Computed values

Fe on Al's site in wurtzite AlN in P63mc (charge 0, spin 5/2, about C3v symmetry, nucleus: Fe with 4 N at 1.95 to 1.97 Å, part of the defect and with the most spin) was studied in DD-PBE0 on HSE06 geometries (remark: transition-metal guests' couplings missed their lab check; the orbital term is left out, and may be large), where its isotropic ⁵⁷Fe hyperfine coupling constant A_iso equals -15.2 MHz and its axial component T of the ⁵⁷Fe hyperfine tensor (A∥ = a_iso + 2T) equals 0.04 MHz. Within PBEsol on HSE06 geometries, a substitutional Fe impurity at the Ga site neighboring a substitutional Mg impurity at the Ga site in GaN (charge -1, spin 5/2, about Cs symmetry, nucleus: Fe with 4 N at 1.92 to 1.98 Å, part of the defect and with the most spin) (remark: transition-metal guests' couplings missed their lab check; the orbital term is left out, and may be large) is found to have an isotropic ⁵⁷Fe hyperfine coupling constant A_iso of -11.2 MHz and an axial component T of the ⁵⁷Fe hyperfine tensor (A∥ = a_iso + 2T) of -0.17 MHz. Within DFT-HSE06, a substitutional Fe impurity at the Hf site in zircon-type HfSiO4 (charge -2, spin 2, about D2d symmetry, nucleus: Fe with 8 O at 2.16 to 2.39 Å, part of the defect and with the most spin) (remark: transition-metal guests' couplings missed their lab check; the orbital term is left out, and may be large) is found to have an isotropic ⁵⁷Fe hyperfine coupling constant A_iso of -23.0 MHz and an axial component T of the ⁵⁷Fe hyperfine tensor (A∥ = a_iso + 2T) of 5.81 MHz.